KAuBr3 (Pm-3m) was studied in DFT-r2SCAN, where its shear modulus equals 13 GPa and its Young's modulus equals 35 GPa.